First-principles data

Q: What does hybrid DFT (HSE06) give for RbAlIn₂Cl₆ (space group No. 146)?
A: The lowest zone-center optical phonon frequency (negative if imaginary) is 24.37 cm^-1.

Q: What does DFT (PBEsol) give for ordered AlP₀.₅Sb₀.₅ (space group No. 26) (at 6 GPa)?
A: The lowest zone-center optical phonon frequency (negative if imaginary) is 38.38 cm^-1, the κl,avg (300 K) is 16.04 W m⁻¹ K⁻¹ and the mean κ_lat of the monoisotopic crystal at room temperature is 16.20 W m⁻¹ K⁻¹.